Computed values

* the reaction CCN* → CN* + C* on Rh(111): r2SCAN+rVV10//rev-vdW-DF2 (remark: the same calculation in rev-vdW-DF2 missed its lab check; the slab's lower magnetic state isn't used) activation energy (Ea) relative to the adsorbed reactant state 1.07 eV
* SiClN(CH3)2(a) → SiN(CH3)2(a) + Cl(a) step on the C49-TiSi2(021) slab terminated by Si (bulk cell with a < c < b): RPBE//rev-vdW-DF2 activation energy (Ea) relative to the adsorbed reactant state 0.58 eV